Calculated properties

Formula  Case  Theory  Remark  Result
CH₃* on hfac-precovered Ru(0001) (1.3 hfac/nm²)  1.59 nm² cell, hfac: hexafluoroacetylacetonate  optB88-vdW//rev-vdW-DF2  the same calculation in rev-vdW-DF2 missed its lab check on clean surfaces  adsorption energy ΔE_ads (exothermic negative) -2.45 eV
AlH2(acac) adsorbed on Al/Cu-terminated θ-CuAl2(101)  acac: acetylacetonate  r²SCAN+rVV10//rev-vdW-DF2  the same calculation in rev-vdW-DF2 missed its lab check  adsorption energy ΔE_ads (exothermic negative) -1.86 eV; formation energy referenced to solid Al and gas-phase CH₄, H₂O and H₂ 3.06 eV
Pt(MeCp)Me3 adsorbed on bare monoclinic HfO2(001)  coverage 0.95 per nm², intact  ωB97M-V//r²SCAN+rVV10  not checked against measurements; partly dissociated, with a bond stretched by over 18%; the surface is metastable, as it has a lower form; a bond of the surface opens  adsorbate binding energy E_b (more negative = stronger binding) -2.64 eV
N₂O adsorbed on the Mo(110) surface precovered with 2.9 × 10^14 (CH₃)₃CN/cm²  1.75 nm² cell  RPBE//rev-vdW-DF2  the same calculation in rev-vdW-DF2 missed its lab check on clean surfaces; an adsorbed state may be short-lived; it may split as it lands  adsorption energy ΔE_ads (exothermic negative) -1.23 eV